Crystal & Case & Functional & Remark & E_mix (reference: HfSTe and HfSSe sheets of the same type) [meV/atom] \\
\hline
Hf4S4Te3Se & two-dimensional crystal & PET-MAD-S 1.6 (machine-learned potential) & - & 0.683 \\
Hf4S4TeSe3 & sheet & HSE06 & doubtful: it includes the strain energy of another functional's geometry & 1.693 \\